First-principles data

## MgScGaSnN4 (space group Pm)
GGA-PBEsol results
E_f: -0.73 eV atom⁻¹

## Li2Pd (space group P6/mmm)
r²SCAN results
E_f: -0.34 eV atom⁻¹